Simulation summary

Q: What does r2SCAN meta-GGA give for the (001) surface of Ni4Mg6Li29 (space group I4/mmm)?
A: The work function is 2.84 eV.

Q: What does r2SCAN meta-GGA give for the (111) surface of Lu2CuAl (space group P4/mmm)?
A: The work function is 3.25 eV.

Q: What does r2SCAN meta-GGA give for the (301) surface of MnFeB (space group Fmmm)?
A: The work function is 4.26 eV.

Task: estimate the DFT-LDA result for the (123) surface of Al6Ru2Ni3 (space group Immm) (no spin).
Answer: work function 4.96 eV

Task: estimate the r2SCAN meta-GGA result for the (01-13) surface of Pt2W2C (space group P-3m1).
Answer: work function 4.45 eV

Task: estimate the r2SCAN meta-GGA result for the (111) surface of CoNiB (space group P4/mbm).
Answer: work function 4.75 eV

Task: estimate the DFT (PBEsol) result for the (116) surface of Rh2Ni4Ac3B6C3 (space group I4/mmm) (no spin).
Answer: work function 3.43 eV

Task: estimate the DFT (PBEsol) result for the (0001) surface of Tl3Nb3Ta6N4 (space group P6_3/mcm).
Answer: work function 4.01 eV

Q: What does r2SCAN meta-GGA give for the (112) surface of AlZn2Hf (space group P4/mmm)?
A: The work function is 4.12 eV.

Task: estimate the r2SCAN meta-GGA result for the (110) surface of V3Tc2 (space group I4/mmm).
Answer: work function 4.67 eV

Task: estimate the r2SCAN meta-GGA result for the (331) surface of AlReMo2 (space group Fm-3m).
Answer: work function 4.54 eV

Task: estimate the r2SCAN meta-GGA result for the (100) surface of PtWSi4 (space group Cmce).
Answer: work function 4.41 eV

Q: What does r2SCAN meta-GGA give for the (201) surface of NbSc2MgN4 (space group Cmmm)?
A: The work function is 2.48 eV.

Task: estimate the r2SCAN meta-GGA result for the (116) surface of GaPt4Mg (space group I4/mmm).
Answer: work function 4.92 eV

Q: What does r2SCAN meta-GGA give for the (112) surface of SnRh6U (space group P4/mmm)?
A: The work function is 4.22 eV.

Q: What does r2SCAN meta-GGA give for the (001) surface of NiPrGe2 (space group Cmcm) (no spin)?
A: The work function is 3.94 eV.

Task: estimate the DFT (PBEsol) result for the (001) surface of Al2Ti (space group C2/m).
Answer: work function 4.47 eV

Task: estimate the r2SCAN+rVV10 result for the (0001) surface of SnAu3 (space group P6_3/mmc).
Answer: work function 4.86 eV

Q: What does r2SCAN meta-GGA give for the (110) surface of NiB (space group P4_2/nmc) (no spin)?
A: The work function is 5.31 eV.

Q: What does r2SCAN meta-GGA give for the (211) surface of ordered Ta0.5Nb0.5 (space group P4_2/mmc)?
A: The work function is 4.03 eV.

Task: estimate the r2SCAN meta-GGA result for the (100) surface of SmPt3Ge (space group P4/nmm).
Answer: work function 4.24 eV

Task: estimate the r2SCAN meta-GGA result for the (116) surface of AlGa2Mn5 (space group I4/mmm).
Answer: work function 4.31 eV

Task: estimate the r2SCAN meta-GGA result for the (311) surface of TiRu2Ge (space group Fm-3m).
Answer: work function 3.62 eV

Q: What does r2SCAN meta-GGA give for the (31-1) surface of Mo3NiPt2 (space group P21/m) (no spin)?
A: The work function is 4.75 eV.

Task: estimate the r2SCAN meta-GGA result for the (110) surface of AlPd2Mg (space group Fm-3m).
Answer: work function 4.40 eV

Q: What does r2SCAN meta-GGA give for the (001) surface of Ti3SrSiN2 (space group P4/nmm)?
A: The work function is 2.48 eV.

Q: What does r2SCAN meta-GGA give for the (10-10) surface of YZrRe3Ir (space group P63mc)?
A: The work function is 3.35 eV.

Task: estimate the DFT (PBEsol) result for the (10-14) surface of HfLuN2 (space group R-3m).
Answer: work function 2.03 eV

Task: estimate the DFT (PBEsol) result for the (001) surface of ZnPtIr2Ti2 (space group C2/m).
Answer: work function 4.78 eV

Task: estimate the DFT (PBEsol) result for the (01-13) surface of Al2Ti2N (space group P-3m1).
Answer: work function 4.02 eV

Task: estimate the r2SCAN+rVV10 result for the (0001) surface of Ti13Se12S14 (space group P-3m1).
Answer: work function 6.23 eV

Task: estimate the r2SCAN meta-GGA result for the (001) surface of AlZn2Ir2 (space group I4/mmm).
Answer: work function 3.44 eV